- SiH3(NEt2) adsorbed on Ru(0001), with a quarter layer of O in hcp hollows (2×2), coverage 0.99 per nm², intact: r2SCAN+rVV10 (remark: not checked against measurements; at best metastable, as a reacted form is lower in r2SCAN+rVV10) adsorption energy (negative if bound) -1.51 eV
- adsorbed HCOOH on Mo(321): rev-vdW-DF2 (remark: this method missed its lab check) adsorption energy (negative if bound) -1.76 eV, formation energy (against H2O(g), CH4(g) and H2(g)) 0.21 eV
- AlMe3 adsorbed on GaN(10-10), with one OH on each top Ga and one H on each top N, molecular adsorbate, areal density 1.01 nm⁻²: rev-vdW-DF2//r2SCAN+rVV10 (remark: not checked against measurements; counts from the monomer, though the vapour can be largely dimers) adsorption energy (negative if bound) -1.29 eV
- NMe3 adsorbed on fluorinated α-Al2O3(0001), with 15.3 bridging F per nm², molecular adsorbate, areal density 0.73 nm⁻²: HSE06-D3//r2SCAN+rVV10 (remark: not checked against measurements) adsorption energy (negative if bound) -0.45 eV
- PCl₃ on TiN(111) with surface NH groups at full coverage in the next nitrogen lattice positions, molecular adsorbate, areal density 1.08 nm⁻²: r2SCAN+rVV10 (remark: not checked against measurements; an idealized termination) adsorption energy (negative if bound) -0.42 eV
- HF adsorbed on bare Si(100), with buckled dimers (p(2×2)), coverage 0.85 per nm², intact: r2SCAN+rVV10 (remark: this method missed its lab check; at best metastable, as a reacted form is lower in r2SCAN+rVV10) adsorption energy (negative if bound) -0.35 eV
- cyclopentadiene adsorbed on Al/Ni-terminated NiAl(110): RPBE//rev-vdW-DF2 (remark: the same calculation in rev-vdW-DF2 missed its lab check) adsorption energy (negative if bound) 0.51 eV, formation energy (against CH4(g) and H2(g)) 7.01 eV
- WCl₅ adsorbed on OH-terminated amorphous SiO₂ (4.1 OH nm⁻²), molecular adsorbate, areal density 0.69 nm⁻²: HSE06-D3//r2SCAN+rVV10 (remark: the same calculation in r2SCAN+rVV10 missed its lab check; one small patch, and a learned potential made the glass; the surface is metastable, as it has a lower form) adsorption energy (negative if bound) -1.16 eV
- SiMe3(OH) adsorbed on a free monolayer of MoS2, molecular adsorbate, areal density 0.72 nm⁻²: HSE06-D3//r2SCAN+rVV10 (remark: not checked against measurements) adsorption energy (negative if bound) -0.53 eV
- acetic acid adsorbed on amorphous HfO2 with 6.7 F per nm², coverage 0.84 per nm², intact: ωB97M-V//r2SCAN+rVV10 (remark: not checked against measurements; one small patch, and a learned potential made the glass; the surface is metastable, as it has a lower form; at best metastable, as a reacted form is lower in r2SCAN+rVV10; a bond of the surface opens) adsorption energy (negative if bound) -1.58 eV
- EtSH adsorbed on 4H-SiC(0001), with one H on each top Si atom, molecular adsorbate, areal density 1.02 nm⁻²: HSE06-D3//r2SCAN+rVV10 (remark: not checked against measurements) adsorption energy (negative if bound) -0.35 eV
- pyridine adsorbed on a free sheet of graphene, molecular adsorbate, areal density 0.77 nm⁻²: RPBE-D3//r2SCAN+rVV10 adsorption energy (negative if bound) -0.41 eV
- H₂O adsorbed on Si₀.₅Ge₀.₅(100) terminated by OH at every dimer Si and H at every dimer Ge, on alternating sides of the row, molecular adsorbate, areal density 0.82 nm⁻²: r2SCAN+rVV10 (remark: not checked against measurements; one random arrangement of the alloy) adsorption energy (negative if bound) -0.68 eV
- HNMe2 adsorbed on hydroxylated bixbyite Y2O3(111), with 3.1 bridging OH per nm², coverage 0.52 per nm², intact: rev-vdW-DF2//r2SCAN+rVV10 (remark: not checked against measurements) adsorption energy (negative if bound) -0.98 eV
- SiBr2I2 adsorbed on Si-terminated Mo3Si(110): r2SCAN+rVV10//rev-vdW-DF2 (remark: the same calculation in rev-vdW-DF2 missed its lab check) adsorption energy (negative if bound) -2.24 eV, formation energy (against HBr(g), SiH4(g), HI(g) and H2(g)) -5.17 eV
- RuO4 adsorbed on Al-terminated RuAl(100) precovered with 14.9 Al per nm², 1.07 nm² cell: r2SCAN+rVV10//rev-vdW-DF2 (remark: the same calculation in rev-vdW-DF2 missed its lab check on clean surfaces; the surface itself rearranges; an adsorbed state may be short-lived; it may split as it lands; the layer is metastable) adsorption energy (negative if bound) -10.45 eV, change in adsorption energy from the clean surface (positive if weaker) -2.16 eV